MnFeCo6 in Pmm2, 2 + 2 superlattice by DFT-PBE (remark: doubtful) -> average distance between Mn and its 12 nearest neighbours 2.484 Å
W2SiGe in Pmm2, orthorhombic by PW91+SOC -> electronic density of states near the Fermi level (within about 0.4 eV) 0.354 states/eV per atom
cubic strontium zirconium trioxide in Pm-3m, cubic by PW91 (remark: doubtful) -> orientationally averaged effective hole mass (harmonic average) 1.272 m_0
BiSbSe3 in Cc, monoclinic by RPBE -> orientationally averaged effective hole mass (harmonic average) 0.707 m_0
WTe2, sheet, two layers, turned 180°, Te over a hollow by rev-vdW-DF2 -> length of lattice vector a 3.537 Å, mean nearest-neighbour distance 2.735 Å, vertical distance between the top and bottom atoms 10.92 Å, spacing d between monolayer centers in the bilayer 7.280 Å
GaScN2 in C2/m, monoclinic by SevenNet-0 (machine-learned potential) -> cell volume per atom 10.7 A^3/atom
AlAs in P63mc by DFT-PBE -> E_form 0.19 eV atom⁻¹ [experiment: AlAs (F-43m): formation enthalpy -116.32 kJ/mol, or -0.60279 eV/atom (298.15 K)]
HgZnSe2 in P63mc by DFT-PBE -> cell volume per atom 27.1 A^3/atom
Sn2CuAu3Sb2 in P2, monoclinic, superlattice with 2/2 periodicity by PET-OMAD-S (machine-learned potential) -> cell volume per atom 21.8 A^3/atom
molybdenum(IV) selenide, ultrathin sheet, bilayer, 180° twist, Se on top of Mo by rev-vdW-DF2 -> electron affinity χ 4.20 eV
stannic sulfide, ultrathin sheet, bilayer, parallel stacking, S above subsurface S by PBE+D3(BJ) -> length of lattice vector a 3.660 Å, mean nearest-neighbour distance 2.580 Å, vertical distance between the top and bottom atoms 8.790 Å, spacing d between monolayer centers in the bilayer 5.826 Å
SnPbSSe in R3m, rhombohedral by DFT-PBE -> cell volume per atom 27.4 A^3/atom
BiNa2SbS3Se in Imm2, orthorhombic, superlattice with 1/1 periodicity by DFT-PBE -> mass per unit volume 4.760 g/cm3, mean nearest-neighbour distance 2.801 Å, length of lattice vector a 5.662 Å, unit-cell parameter b 5.728 Å, lattice constant c 11.87 Å, average distance between Bi and its 6 nearest neighbours 2.855 Å
NiNbZr2Si4 in Pm, monoclinic by DFT-PBEsol (remark: doubtful: it includes the strain energy of another functional's geometry) -> E_form -0.66 eV atom⁻¹
dibismuth tritelluride, ultrathin sheet, bilayer, parallel stacking, Te above subsurface Te by RPBE+D3 -> electron affinity χ 4.25 eV
Mg2Na2SbAs in Pmma, orthorhombic, superlattice with 1/1 periodicity by DFT-PBEsol -> cell volume per atom 24.9 A^3/atom